First-principles data

Within PBE, neutral antisite La on the Y sublattice in tetragonal LaYB4C4 (space group P4/m, no. 83) (40-atom cell, μi = μi(pure element)) (remark: doubtful: it includes the strain energy of another functional's geometry) is found to have an E_f of 0.20 eV. Within PBEsol, neutral antisite Sb on the As sublattice in trigonal In3AsSb2 (space group P3m1, no. 156) (24-atom cell, μi = μi(pure element)) is found to have an E_f of 0.14 eV.